Calculated properties

At the r2SCAN+rVV10 level, a surface Co atom (bonded to 2 H and 9 Co; 0.1 Å above the adsorbate-free surface's top heavy atom; one of 2 alike) beside reacted H2 (split into 2 × H (on Co)) on uncovered (0001) face of cobalt (adsorption density 1.19 nm⁻²) (remark: other products may be lower) shows a bond length Co-H of 1.79 Å, a shortest bond length Co-Co of 2.44 Å and a longest bond length Co-Co of 2.52 Å.

According to r2SCAN, a freestanding 1.02-nm-thick (100)-oriented thin film of cubic scandium trialuminide (Pm-3m, No. 221) (5 atomic layers, Al-terminated on both sides, ordered O adlayer of 6 atoms/nm² on the top surface) has a density of states at the Fermi level (per atom of the conductor) of 0.271 states/(eV atom).

At the ωB97M-V//ωB97X-D3(BJ) level, gaseous MoH4 (name: molybdenum tetrahydride) shows a change in the cation's energy on relaxing from the neutral's geometry (the cation is rearranged) of -1.53 eV and a change in the anion's energy on relaxing from the neutral's geometry of -0.52 eV.

According to PBE0-D4//rev-vdW-DF2, solid C8H18Cl4Si2 (SMILES CC(C)(C)[Si](Cl)(Cl)[Si](Cl)(Cl)C(C)(C)C) (molecular crystal, space group P-1, Z = 1 in the primitive cell) (remark: the same calculation in rev-vdW-DF2 missed its lab check on differences between like compounds) has a static sublimation energy (no vibrations) of 84.2 kJ/mol, a sublimation enthalpy at 298 K of 79.9 kJ/mol and a D4 dispersion part of the static sublimation energy of 97.6 kJ/mol.

At the r2SCAN+rVV10 level, Zn on V(100) in pseudomorphic registry (2 atomic layers thick) (remark: the slab's magnetism may be an artefact) shows a work function of 4.35 eV, a shortest distance from the first layer to substrate V of 2.67 Å, a Bader charge per atom of the first layer of -0.39 e and a magnitude of the top layer's Hirshfeld spin moment per atom of 0.00 μB.

At the rev-vdW-DF2 level, the reaction Ti(CH3)(Cp)* → Ti(CH3)* + (Cp)* on N/Ti-terminated TiN(100) (remark: this method puts whole depositions too far uphill) shows a reaction energy (each species adsorbed separately) of 1.94 eV.

According to harmonic transition-state theory on rev-vdW-DF2, splitting of MoO(C2H4)Cl2* into co-products MoOCl2* and C2H4* on the (110) face of molybdenum (remark: this method missed its lab check on barriers; further bonds break past the saddle) has a log10 of the forward rate constant in s⁻¹ (200 °C) of 6.4, a log10 of the forward rate constant in s⁻¹ (300 °C) of 7.6, a log10 of the forward rate constant in s⁻¹ (400 °C) of 8.5 and a log10 of the backward rate constant in s⁻¹ (300 °C, per site at unit coverages) of 6.1.

At the harmonic transition-state theory on r2SCAN+rVV10//rev-vdW-DF2 level, CCCCC(a) → CCC(a) + C2(a) at the Si-terminated WSi2(112) surface, tetragonal polymorph (remark: the same calculation in rev-vdW-DF2 missed its lab check on barriers; the surface itself rearranges) shows a log10 of the forward rate constant in s⁻¹ (200 °C) of -8.7, a log10 of the forward rate constant in s⁻¹ (300 °C) of -4.8, a log10 of the forward rate constant in s⁻¹ (400 °C) of -2.0 and a log10 of the backward rate constant in s⁻¹ (300 °C, per site at unit coverages) of 0.3.

At the transition-state theory on PBE0-D3(BJ) level, the gas-phase reaction Sn(OiPr)4 → SnH(OiPr)3 + Me2CO (remark: not checked against measurements) shows a log10 of the high-pressure rate constant in s⁻¹ (200 °C) of -5.3, a log10 of the high-pressure rate constant in s⁻¹ (300 °C) of -1.8 and a log10 of the high-pressure rate constant in s⁻¹ (400 °C) of 0.6.

According to PBEsol, a rutile TiO2/SnO2 (100) superlattice (period of 5 + 1 cation planes, relaxed to zero stress) (remark: not checked against measurements; the rutile cell can't hold a distortion that may lower it) has an energy relative to 0.833 rutile TiO2 + 0.167 rutile SnO2 of 38.2 meV per formula unit.

At the harmonic transition-state theory on r2SCAN+rVV10//rev-vdW-DF2 level, the reaction cyclo[CH(Si)CHCHCHCH]* → (Cp)* + Si* on Ni/Si-terminated NiSi(111) (remark: the same calculation in rev-vdW-DF2 missed its lab check on barriers) shows a log10 of the forward rate constant in s⁻¹ (200 °C) of 9.3, a log10 of the forward rate constant in s⁻¹ (300 °C) of 10.1, a log10 of the forward rate constant in s⁻¹ (400 °C) of 10.7 and a log10 of the backward rate constant in s⁻¹ (300 °C, per site at unit coverages) of 4.0.

According to transition-state theory with Eckart tunneling on PBE0-D3(BJ)//ωB97X-D3(BJ) (ωB97X-V for some structures), the gas-phase protolysis Ru(C2H5)Cp(CO)2 + HCl → Ru(C2H5)Cl(CO)2 + CpH (remark: the same calculation in ωB97M-V missed its lab check on rates; part of the path wasn't followed, so the barrier may be higher; a lower saddle may exist) has a log10 of the rate constant in cm³ molecule⁻¹ s⁻¹ (100 °C, high-pressure limit) of -29.0, a log10 of the rate constant in cm³ molecule⁻¹ s⁻¹ (200 °C, high-pressure limit) of -25.6, a log10 of the rate constant in cm³ molecule⁻¹ s⁻¹ (300 °C, high-pressure limit) of -23.4 and a log10 of the rate constant in cm³ molecule⁻¹ s⁻¹ (400 °C, high-pressure limit) of -21.8.

At the RPBE at r2SCAN's lattice level, the H_i-Sc_Ga associate in gallium nitride (charge +1, Cs symmetry, local vibrational mode: the 3rd highest of 5, a bend or wag of H across its bond to N) shows a harmonic wavenumber of 951 cm-1.

At the HISS level, an O vacancy with added 2 H near the interface of amorphous SiO2 on amorphous InGaZnO4 (model 2) (3.2 Å into the amorphous InGaZnO4 from interface 1) (remark: one site in one model; shallow levels aren't counted; the passivant doesn't stay bonded at the defect; the defect moves or rebonds away from this site; its depth differs with its charge) shows a stable charge with the Fermi level at the VBM of amorphous InGaZnO4 of 4 e and a stable charge with the Fermi level at the CBM of amorphous InGaZnO4 of 2 e.

At the harmonic transition-state theory on RPBE//rev-vdW-DF2 level, the CH2C(O)CCHCHC* + O* → CHC(O)CCHCHC* + OH* step on the (211) surface of Rh shows a log10 of the forward rate constant in s⁻¹ (200 °C, per site at unit coverages) of -1.1, a log10 of the forward rate constant in s⁻¹ (300 °C, per site at unit coverages) of 1.4, a log10 of the forward rate constant in s⁻¹ (400 °C, per site at unit coverages) of 3.1 and a log10 of the backward rate constant in s⁻¹ (300 °C, per site at unit coverages) of 1.4.

According to r2SCAN+rVV10, w-GaN:B with B at 8.33% of cation sites ((0001) epitaxial film, -1% biaxial strain, alloy modeled by one Ga44B4N48 SQS) (remark: this method missed its lab check) has an optical permittivity perpendicular to c of 5.30 and an optical permittivity along c of 5.56.